Simulation summary

Formula  Symmetry  System  Theory  Remark  Result
baddeleyite (zirconia)  -  Mg–N complex (Mg_Zr–N_O), charge +2, at a 3-fold site of O, C1 symmetry, local vibrational mode: the highest of 2, mainly a stretch of O-N  HSE06 at r2SCAN's lattice  its lab check passed, but had no case like this  harmonic frequency 1262 cm^-1
hexagonal gallium nitride  -  Cd–In complex (Cd_Ga–In_Ga), charge +1, spin 1, about C1 symmetry, nucleus: Ga with 4 N at 1.93 to 1.95 Å, 5.19 Å from the atom with the most spin  HSE06 hybrid DFT  the isotropic part lacks core polarization  smallest-magnitude principal value of the ⁶⁹Ga hyperfine tensor -42.7 MHz; middle principal value of A(⁶⁹Ga) by magnitude -45.2 MHz; largest-magnitude principal value of the ⁶⁹Ga hyperfine tensor -45.9 MHz
SiC  P63mc  Cl on C's site at the C core of the basal 90° Shockley partial, 4H polytype, Burgers vector 1/3⟨1-100⟩, line along ⟨11-20⟩, glide plane (0001), core structure: glide set, with the single-period reconstruction, one defect per 12.3 Å of line  dielectric-dependent r2SCAN hybrid on r2SCAN geometries  the same calculation in r2SCAN missed its lab check in Si; the clean core has a lower form, which was corrected for  dislocation binding energy with the Fermi level at the middle of the band gap, positive if attractive, defect charge +3 in the bulk and +1 at the dislocation core 3.16 eV
(2×2)-O_hcp/Ru(0001) at θ_O = 0.25  -  C atom (bonded to 2 H, N and C; C-N 1.49 Å, C-C 1.52 Å; one of 2 alike) of intact adsorbed SiH2(NEt2)2, θ = 0.57 nm⁻²  r2SCAN+rVV10  partly dissociated, with a bond stretched by over 18%; at best metastable, as a reacted form is lower; a bond of the surface opens  length of the shortest carbon–hydrogen bond 1.09 Å; d_max(C–H) 1.10 Å; height along the surface normal, measured from the adsorbate-free slab's topmost heavy atom 2.3 Å
cubic SrTiO₃ (Pm-3m) doped with Y on 6.25% of the Sr sites (1.0×10²¹ cm⁻³)  -  periodic dopants in the neutral charge state, lattice vectors of the r2SCAN-relaxed undoped host, spin-orbit effects omitted  HSE06 on r2SCAN geometries  this method missed its lab check; forms that distort the whole host were lower  m*_opt (undoped host, rigid bands, same electron concentration) 0.692 m_0; bare plasma frequency ω_p of the pristine host under rigid-band n-type doping to the same carrier density 1.45 eV
a-InGaO (In:Ga = 2:1)  -  In atom (bonded to 6 O; 3.44 Å from the defect) at interstitial H (charge +1; as a hydroxyl; nearest metals In at 2.4 Å, In at 2.4 Å, In at 3.0 Å, Ga at 3.1 Å and Ga at 3.1 Å)  r2SCAN meta-GGA  not checked against measurements; a learned potential made the glass; without the cell's charged background, about 0.2 eV higher per unit of positive charge; with the core hole its sign may differ  initial-state In 1s core-level shift (CLS) from the mean In binding energy in the defect-free film -0.24 eV; In 1s binding energy shift without final-state effects, relative to the same atom in the absence of the defect -0.12 eV
sapphire (alumina)  -  Ca–F complex (Ca_Al–F_O), charge +1, spin 1/2, about C1 symmetry, nucleus: Al with 6 O at 1.83 to 1.98 Å, 3.28 Å from the atom with the most spin  DD-PBE0 on HSE06 geometries  the isotropic part lacks core polarization  a_iso(²⁷Al) -10.9 MHz; ²⁷Al dipolar hyperfine coupling b (A_∥ = a_iso + 2b) 0.90 MHz
HfN (hafnium nitride)  Fm3̄m, #225  random substitution of nitrogen by fluorine, N-site fraction 6%, overall site fraction 2.9/100  r2SCAN on PBEsol geometries  -  g(E_F), electronic density of states per atom at the Fermi level 0.30 states/(eV atom)